The point defect Ta$_{Al}^{0}$ in Ta$_3$AlB$_8$ in No. 191 (cell size N$_{atoms}$ = 48) was studied in r2SCAN+D3(BJ)-ATM, where its electronic density of states near the Fermi level (within about 0.4 eV) equals 0.249 states/eV per atom.
Within HSE06, Ta2RuCoSi2 in R-3m (remark: doubtful: it includes the strain energy of another functional's geometry) is found to have a formation enthalpy of -0.12 eV/atom.
the AgCu$_2$PSe$_4$(1 0 0) surface in No. 121 (thickness t = 11.4 Å) was studied in LDA (remark: doubtful: it includes the strain energy of another functional's geometry), where its specific surface energy equals 0.59 J/m^2.
Within AM05, Ta substituting for Zn in ilmenite-type ZnSiO3 in R-3 (1 in 8) is found to have a total magnetic moment per cell of 2.928 μ_B and a largest local magnetic moment (spin contribution) of 1.601 μ_B.
the Ca$_8$Y(0 0 1) surface in No. 139 (thickness t = 8.2 Å) was studied in SevenNet-0 (machine-learned potential), where its specific surface energy equals 0.29 J/m^2.
Ti$_2$TaGe$_6$ in No. 21 was studied in PBEsol, where its electronic density of states near the Fermi level (within about 0.4 eV) equals 0.345 states/eV per atom, its VRH shear modulus G equals 110.4 GPa, its Young's modulus (Voigt–Reuss–Hill average) equals 263.0 GPa, its Poisson's ratio from the Hill-averaged bulk and shear moduli equals 0.191, its polycrystalline longitudinal sound velocity equals 5.847 km/s and its polycrystalline shear wave velocity equals 3.614 km/s.
Within r2SCAN, the point defect Ca$_{i}^{0}$ in Ca$_4$Mg$_3$ in No. 148 (cell size N$_{atoms}$ = 28) is found to have an electronic density of states near the Fermi level (within about 0.4 eV) of 0.813 states/eV per atom.
S substituting for Se (3-fold site) in In3Se4 in R-3m (1 in 16) was studied in rVV10, where its substitution energy E$_{sub}$ equals -0.25 eV.
Within HISS+SOC, the point defect S$_{P}$ in BaPd$_2$P$_4$ in No. 139 (on 1 of 16 sublattice sites) is found to have an electronic density of states near the Fermi level (within about 0.4 eV) of 0.159 states/eV per atom.
The point defect Zn$_{Li}$ in Li$_2$LaAlO$_4$ in No. 121 (on 1 of 8 sublattice sites) was studied in r2SCAN, where its calculated energy of the lowest unoccupied state relative to the highest occupied state equals 0.000 eV.
Within MACE-MPA-0 (machine-learned potential), the point defect Au$_{Li}$ in trigonal LiNbO$_3$ (on 1 of 8 sublattice sites) is found to have a substitution energy E$_{sub}$ of 4.95 eV.
A (11-20) film of Pt7Ni2 (about 7 Å thick ({211} on the underlying cubic axes), with Au for the outermost Pt) was studied in r2SCAN, where its electronic density of states near the Fermi level (within about 0.2 eV) equals 0.757 states/eV per atom, its spin polarisation of the electronic states near the Fermi level equals -30.74 % and its largest local magnetic moment (spin contribution) equals 1.215 μ_B.